Computed values

near-interface V_N–H defect in the Al2SiO5/GaN(0001) stack, 1.5 Å into the GaN from interface 1, the Ga face, (0001), of GaN against Al2SiO5 / DFT-r2SCAN (remark: one site in one model; the defect moves or rebonds away from this site; the passivant doesn't stay bonded at the defect; not checked against measurements) / H binding energy at fixed charge state q = +1 (free-atom reference, positive = bound): 1.09 eV / H removal energy referenced to the free atom at E_F = E_v + E_g of GaN (positive if bound): 2.40 eV
P_Si + H near the 4H-SiC/SiO2 interface (polar faces), 3.2 Å into the 4H-SiC from interface 1, the Si face, (0001), of 4H-SiC against SiO2 / DFT-HSE06 (remark: one site in one model; the passivant doesn't stay bonded at the defect; not checked against measurements) / hydrogen binding energy referenced to the isolated atom (ε_F = E_VBM of 4H-SiC, positive if favorable): 1.36 eV
C_O-H complex near the a-Al2O3/a-InGa3Zn2O8 interface, 1.8 Å into the amorphous InGa3Zn2O8 from interface 1 / DFT-r2SCAN (remark: one site in one model; includes a wider rearrangement of the stack; an unsure charge correction; not checked against measurements) / H binding energy at fixed charge state q = +2 (free-atom reference, positive = bound): 1.42 eV
C_O-H complex near the a-Al2O3/a-InGaZn4O7 interface, 6.6 Å into the amorphous InGaZn4O7 from interface 1 / DFT-r2SCAN (remark: one site in one model; includes a wider rearrangement of the stack; the passivant doesn't stay bonded at the defect; not checked against measurements) / H binding energy at fixed charge state q = +2 (free-atom reference, positive = bound): 1.86 eV / H binding energy at fixed charge state q = +1 (free-atom reference, positive = bound): 3.13 eV / H binding energy at fixed charge state q = 0 (free-atom reference, positive = bound): 3.11 eV / H binding energy at fixed charge state q = -1 (free-atom reference, positive = bound): 3.89 eV
oxygen vacancy with incorporated hydrogen near the interface of amorphous HfO2 on amorphous SiO2, model 2, 1.0 Å into the amorphous HfO2 from interface 1 / DFT-r2SCAN (remark: one site in one model; a lower structure may be missing; the passivant doesn't stay bonded at the defect; a nearby site is lower; a lower state of another sort isn't counted; its depth differs with its charge; not checked against measurements) / dissociation energy for release of a free H atom, E_F = E_VBM of a-HfO2: 4.84 eV
Ge on Ga's site with added H near the interface of Al2O3 on GaN(0001), 3.5 Å into the GaN from interface 1, the Ga face, (0001), of GaN against Al2O3 / DFT-r2SCAN (remark: one site in one model; the passivant doesn't stay bonded at the defect; its depth differs with its charge; not checked against measurements) / H BE w.r.t. isolated atom (Fermi level at GaN VB maximum, positive = bound): 3.44 eV / energy released on binding a free H atom with the Fermi level in the middle of the GaN band gap: 2.26 eV
O vacancy with added H near the amorphous HfO2/amorphous InGaZnO4 interface, 0.8 Å into the amorphous InGaZnO4 from interface 1 / DFT-HSE06 (remark: one site in one model; a nearby site is lower; a lower state of another sort isn't counted; includes a wider rearrangement of the stack; a lower structure may be missing; the passivant doesn't stay bonded at the defect; not checked against measurements) / H binding energy at fixed charge state q = +2 (free-atom reference, positive = bound): 0.67 eV / dissociation energy for release of a free H atom, E_F = E_VBM of a-InGaZnO4: 5.92 eV / detachment energy of hydrogen as a free atom when the Fermi level lies at midgap of amorphous InGaZnO4: 4.61 eV / dissociation energy for release of a free H atom, E_F = E_CBM of a-InGaZnO4: 3.30 eV
C_O-H complex near the a-HfO2/a-In3GaZn2O8 interface, 2.5 Å into the amorphous In3GaZn2O8 from interface 1 / DFT-HSE06 (remark: one site in one model; includes a wider rearrangement of the stack; not checked against measurements) / H binding energy at fixed charge state q = +1 (free-atom reference, positive = bound): 2.92 eV / H binding energy at fixed charge state q = 0 (free-atom reference, positive = bound): 2.89 eV
O vacancy with added H near the amorphous ZrO2/amorphous Al2O3 interface, 5.2 Å into the amorphous Al2O3 from interface 1 / HISS (remark: one site in one model; includes a wider rearrangement of the stack; not checked against measurements) / H binding energy at fixed charge state q = +1 (free-atom reference, positive = bound): 4.51 eV
N on Si's site with added H near the interface of pseudomorphic Si0.75Ge0.25 on Si(001), 0.3 Å into the Si from interface 1 / DFT-r2SCAN (remark: one site in one model; not checked against measurements) / H binding energy at fixed charge state q = 0 (free-atom reference, positive = bound): 2.95 eV / H BE w.r.t. isolated atom (Fermi level at Si0.75Ge0.25 VB maximum, positive = bound): 2.95 eV / energy released on binding a free H atom with the Fermi level in the middle of the Si0.75Ge0.25 band gap: 2.95 eV / H removal energy referenced to the free atom at E_F = E_v + E_g of Si0.75Ge0.25 (positive if bound): 2.78 eV
O dangling bond (backed by one Si) with added H near the interface of SiO2 on Si(111) (model 2), 0.7 Å into the amorphous SiO2 from interface 2 / HISS (remark: one site in one model; a lower structure may be missing; the same calculation in HSE06 missed its lab check) / H binding energy at fixed charge state q = 0 (free-atom reference, positive = bound): 4.90 eV / energy required to remove H as a free atom with E_F at the top of the Si valence band: 4.90 eV / dissociation energy to release a free H atom with the Fermi level at midgap of Si (positive if bound): 4.53 eV / E_bind (isolated H atom reference, E_F = E_CBM(Si), > 0 if bound): 3.83 eV
P_Si + H near the HfO2/Si(001) interface, 0.4 Å into the Si from interface 1, the upper (001) face of Si against HfO2 / DFT-r2SCAN (remark: one site in one model; not checked against measurements) / H binding energy at fixed charge state q = 0 (free-atom reference, positive = bound): 3.07 eV
C_O-H complex near the a-SiO2/a-InGaZnO4 interface, 1.2 Å into the amorphous SiO2 from interface 1 / DFT-r2SCAN (remark: one site in one model; its depth differs with its charge; not checked against measurements) / H binding energy at fixed charge state q = +1 (free-atom reference, positive = bound): 4.19 eV
Sn on Zn's site with added H near the interface of amorphous Al2O3 on ZnO(11-20), 2.3 Å into the ZnO from interface 1 / DFT-HSE06 (remark: one site in one model; not checked against measurements) / H binding energy at fixed charge state q = +2 (free-atom reference, positive = bound): 1.28 eV / H binding energy at fixed charge state q = +1 (free-atom reference, positive = bound): 2.19 eV / H BE w.r.t. isolated atom (Fermi level at ZnO VB maximum, positive = bound): 4.23 eV / energy released on binding a free H atom with the Fermi level in the middle of the ZnO band gap: 2.97 eV / H removal energy referenced to the free atom at E_F = E_v + E_g of ZnO (positive if bound): 2.09 eV
oxygen-vacancy–hydrogen complex near the interface of amorphous-Al2O3-capped monolayer WSe2, 1.7 Å into the amorphous Al2O3 from interface 1 / HSE06+D3(BJ) (remark: one site in one model; not checked against measurements) / H binding energy at fixed charge state q = +1 (free-atom reference, positive = bound): 3.74 eV / atomic H binding energy (positive if bound), E_F at mid-gap of single-layer WSe2: 2.78 eV / H binding energy vs. the free atom, positive when bound, E_F at the 1L-WSe2 CBM: 1.91 eV
an O vacancy with added H near the interface of amorphous HfO2 on amorphous Al2O3, 0.9 Å into the amorphous HfO2 from interface 1 / DFT-HSE06 (remark: one site in one model; not checked against measurements) / H binding energy at fixed charge state q = 0 (free-atom reference, positive = bound): 2.17 eV
C_O-H complex near the a-HfO2/a-In2O3 interface, 6.4 Å into the amorphous In2O3 from interface 1 / DFT-r2SCAN (remark: one site in one model; includes a wider rearrangement of the stack; an unsure charge correction; not checked against measurements) / H binding energy at fixed charge state q = +5 (free-atom reference, positive = bound): 4.37 eV / H binding energy at fixed charge state q = +4 (free-atom reference, positive = bound): -0.50 eV
an O vacancy with added H near the interface of Al2O3 on cation-terminated In0.5Ga0.5As(001), 0.1 Å into the In0.5Ga0.5As from interface 1, the upper cation-terminated (001) face of In0.5Ga0.5As against Al2O3 / DFT-r2SCAN (remark: one site in one model; the passivant doesn't stay bonded at the defect; not checked against measurements) / H binding energy at fixed charge state q = 0 (free-atom reference, positive = bound): 1.44 eV / H binding energy at fixed charge state q = -1 (free-atom reference, positive = bound): 3.24 eV / H BE w.r.t. isolated atom (Fermi level at In0.5Ga0.5As VB maximum, positive = bound): 2.45 eV / energy released on binding a free H atom with the Fermi level in the middle of the In0.5Ga0.5As band gap: 2.36 eV / H removal energy referenced to the free atom at E_F = E_v + E_g of In0.5Ga0.5As (positive if bound): 2.26 eV
C on O's site with added H near the interface of amorphous Al2O3 on β-Ga2O3(-201), 0.8 Å into the β-Ga2O3 from interface 1 / DFT-r2SCAN (remark: one site in one model; the passivant doesn't stay bonded at the defect; not checked against measurements) / H binding energy at fixed charge state q = +1 (free-atom reference, positive = bound): 3.68 eV
near-interface V_N–H defect in the SiO2/GaN(1-100) stack, 0.5 Å into the GaN from interface 1 / HISS (remark: one site in one model; includes a wider rearrangement of the stack; the carrier is trapped on other atoms nearby; not checked against measurements) / H binding energy at fixed charge state q = 0 (free-atom reference, positive = bound): 2.42 eV
O on N's site with added H near the interface of Si3N4 on the polar faces of Al0.25Ga0.75N, 4.1 Å into the Al0.25Ga0.75N from interface 1, the metal face, (0001), of Al0.25Ga0.75N against Si3N4 / DFT-HSE06 (remark: one site in one model; the passivant doesn't stay bonded at the defect; its depth differs with its charge; not checked against measurements) / H BE w.r.t. isolated atom (Fermi level at Al0.25Ga0.75N VB maximum, positive = bound): 2.79 eV / energy released on binding a free H atom with the Fermi level in the middle of the Al0.25Ga0.75N band gap: 0.93 eV
N vacancy plus H close to the interface between Si3N4 and a polar face of GaN, 5.1 Å into the amorphous Si3N4 from interface 1, the Ga face, (0001), of GaN against Si3N4 / DFT-r2SCAN (remark: one site in one model; includes a wider rearrangement of the stack; the carrier is trapped on other atoms nearby; the passivant doesn't stay bonded at the defect; its rebonding leaves an atom further out short of a bond; its depth differs with its charge; not checked against measurements) / H binding energy at fixed charge state q = +2 (free-atom reference, positive = bound): 4.64 eV
V_O+H near the interface of the Hf0.5Zr0.5O2/SiO2/Si(001) stack, 0.1 Å into the amorphous Hf0.5Zr0.5O2 from interface 2, the first interface of SiO2 with Hf0.5Zr0.5O2 / DFT-HSE06 (remark: one site in one model; the defect moves or rebonds away from this site; includes a wider rearrangement of the stack; a lower structure may be missing; the passivant doesn't stay bonded at the defect; its depth differs with its charge; not checked against measurements) / energy required to remove H as a free atom with E_F at the top of the Si valence band: 2.46 eV / dissociation energy to release a free H atom with the Fermi level at midgap of Si (positive if bound): 1.89 eV
O vacancy with added H near the amorphous La2O3/amorphous SiO2 interface, 0.3 Å into the amorphous SiO2 from interface 1 / HISS (remark: one site in one model; the passivant doesn't stay bonded at the defect; includes a wider rearrangement of the stack; an unsure charge correction; its depth differs with its charge; not checked against measurements) / dissociation energy for release of a free H atom, E_F = E_VBM of a-La2O3: 4.96 eV